Computed values

- bixbyite In2O3 (Ia-3), Au on In's site, S6-symmetric In site, neutral, 1e20 defects/cm³: HSE06 (partly with r²SCAN force constants) + T-matrix and Boltzmann transport (remark: the same calculation in r2SCAN missed its lab check) average inverse relaxation time for phonon-defect scattering at 0.5 THz 0.033 ns⁻¹, average inverse relaxation time for phonon-defect scattering at 1 THz 0.48 ns⁻¹, average inverse relaxation time for phonon-defect scattering at 1.5 THz 2.5 ns⁻¹, average inverse relaxation time for phonon-defect scattering at 2 THz 9.5 ns⁻¹, average inverse relaxation time for phonon-defect scattering at 3 THz 38 ns⁻¹, average inverse relaxation time for phonon-defect scattering at 4 THz 54 ns⁻¹
- monoclinic HfO2 (P21/c), Ba on Hf's site next to Ta on Hf's site, in its lowest form at each charge: DD-r²SCAN (remark: the spin is unsure; the pair may not be bound; the supercell may bias an open shell's anisotropy; not checked against measurements) dΔE_f/dε for (001) in-plane biaxial strain (positive in tension), q = -3, εF = 0 at the VBM -488 meV/%, strain derivative of the defect formation energy under uniaxial tension along [100], charge state -3, Fermi level at the VBM -261 meV/%
- subsurface interstitial N under the Si-terminated MnP-type RhSi(011) surface, axes b < a < c, the most weakly bound atom of an adsorbed layer of 5.1 N atoms/nm² (4 per cell), with the others left on the surface, most stable site up to 2.15 Å deep: rev-vdW-DF2 maximum host displacement Δr_max due to all N atoms in the cell 1.09 Å, energy needed to deform the host lattice to accommodate all N atoms in the cell 4.42 eV
- reaction Ru(dmpd)2* → Ru(CH3C(CH2)CHC(CH2)CH2)(dmpd)* + H* on Ru(10-15) precovered with 1.2 dmpd per nm², 1.69 nm² cell, dmpd: 2,4-dimethylpentadienyl: r²SCAN+rVV10//rev-vdW-DF2 (remark: the same calculation in rev-vdW-DF2 missed its lab check on clean surfaces' barriers; an adsorbed state may be short-lived) activation energy (Ea) relative to the adsorbed reactant state 0.27 eV
- amorphous InZnO_x (In/Zn = 2/1), In atom (bonded to 5 O; 3.51 Å from the defect) at an O vacancy holding two H (charge 0; as two H on metals; the missing O was bonded to 1 In and 2 Zn; nearest metals Zn at 2.0 Å, In at 2.1 Å, Zn at 2.3 Å, In at 3.4 Å and In at 3.4 Å): LAK on r²SCAN geometries (remark: such values missed their lab check, which had only other elements; a learned potential made the glass) ¹¹⁵In C_Q -230 MHz
- diamond-cubic Ge (Fd-3m), interstitial Fe, at the measured lattice, charge +1, spin 3/2, about C3v symmetry, nucleus: Ge with 4 Ge at 2.45 to 2.53 Å and 1 Fe at 2.79 Å, 2.79 Å from the atom with the most spin, mean of 3 alike: DD-PBE0 on HSE06 geometries ∫(ρ↑ − ρ↓) dV over the atom's Voronoi cell 0.013 electrons
- a free-standing (101) film of 8 cation layers cut from polar orthorhombic (Pca21) Hf0.5Zr0.5O2, polar axis c, Hf and Zr in alternate planes, with 1 × (NH2⁻ added on the positive face and H⁺ added on the negative face) per 37 Å² cell: HSE06 on r²SCAN+rVV10 geometries (remark: not checked against measurements; the bare film is only metastable) NH₃ uptake energy of the bare film, normalised to the number of charge pairs placed on its faces (negative if favourable) -2.143 eV
- prereaction complex for gas-phase formation of ScClF₂ and HCl from ScCl₂F and HF by protonolysis, total electron spin 0: PW6B95-D3(BJ)//ωB97X-D3(BJ) (remark: not checked against measurements) H_rel (298 K, separated reactants as zero) -73.1 kJ/mol
- beta-silicon nitride, magnesium–phosphorus complex (Mg(Si)–P(Si)), ground-state configuration in each charge state: hybrid DFT (HSE06) (remark: not checked against measurements) relaxation volume for q = -1, EF at the VBM 6.3 Å³, relaxation volume (charge state -1, electron reservoir at the CBM) 4.1 Å³, dΔE_f/dε for (001) in-plane biaxial strain (positive in tension), q = -1, εF = 0 at the VBM -107 meV/%, dE_f/dε for uniaxial stress ∥ [100] (ε > 0 in tension, q = -1, EF = E_VBM, min. over orientations) -55 meV/%, formation energy change per unit tensile strain under [100] uniaxial stress, highest value over orientations, q = -1, EF at the valence band maximum -10 meV/%
- amorphous 1:4:1 indium-gallium-zinc oxide, In atom (bonded to 4 O; 3.34 Å from the defect) at an O vacancy (charge +2; the missing O was bonded to 3 Ga; nearest metals Ga at 2.3 Å, Ga at 2.3 Å, Ga at 2.9 Å, Zn at 3.0 Å and Ga at 3.0 Å): HSE06 on r²SCAN geometries (remark: such values missed their lab check, which had only other elements; a learned potential made the glass; includes a lasting rearrangement of the glass) ¹¹⁵In C_Q -190 MHz
- β-gallium oxide, lithium–hydrogen complex (Li(Ga)–Hᵢ), Ga site, CN = 4 (O), d_avg = 1.84 Å, M = 1 μB (q = 0), 0 μB (q = -1): DFT (r2SCAN) (remark: this method missed its lab check) charge-state transition level (0/−) referenced to the VBM 0.60 eV, charge-state transition level (0/−) under the CBM 2.43 eV
- the reaction AlClF* → AlF* + Cl* on Al-terminated D023-ZrAl3(110): harmonic transition-state theory on r²SCAN+rVV10//rev-vdW-DF2 (remark: the same calculation in rev-vdW-DF2 missed its lab check on barriers) lg(k_fwd/s⁻¹) at 200 °C 8.2, lg(k_fwd/s⁻¹) at 300 °C 9.1, lg(k_fwd/s⁻¹) at 400 °C 9.7, log10 kb (s⁻¹ per site, unit coverages) at 300 °C 10.4
- unmodified nickel (111), ordered monolayer of the thiol C18H38S (R-SH → RS* + ½ H2, R = octadecyl), surface density 5.5 molecules per nm², 2 in each cell: r²SCAN+rVV10 on rev-vdW-DF2 geometries (remark: not checked against measurements) ΔE_rxn per molecule (vs uncoated surface + gas, negative if favourable) -3.26 eV, bare-substrate work function 5.01 eV
- α-cristobalite SiO2(101) with 4.9 F per nm², then modified (O replaced by 2 F: 3.7 per nm²), recoil ejection of SiF3 from the surface, kick along the outward normal to the group SiF3 as a whole, which has 1 Si-O bond to the surface and whose Si lies 1.02 Å below the highest atom, 1.63 nm² cell at 0 K, one trajectory after a recoil of 10.96 eV, the departing fragment being the kicked atoms with any ligands that hung on them, less any that have broken away: r²SCAN molecular dynamics perpendicular kinetic energy of the ejecting fragment, t = 192.45 fs 0.62 eV, perpendicular kinetic energy of the ejecting fragment, t = 240.45 fs 0.39 eV
- Al(acac)(CH₃)₂* → Al(acac)(CH₃)* + CH₃* on Cu(111), acac: acetylacetonate: optB88-vdW//rev-vdW-DF2 (remark: the same calculation in rev-vdW-DF2 missed its lab check) activation energy (Ea) relative to the adsorbed reactant state 0.69 eV, energy of the activated complex relative to the reactant in the gas phase -0.21 eV
- initially clean α-Al₂O₃(1-102) surface with 1.6 O atoms per nm² each replaced by 2 Br, removal of one surface atom as AlBr3(g), 1.22 nm² slab cell: HSE06//r²SCAN+rVV10 (remark: not checked against measurements; a rebuilt layer, which a real surface needn't reach; an upper bound) ΔE_rem (minimum over sites found, any ligands supplied by the surface) 3.44 eV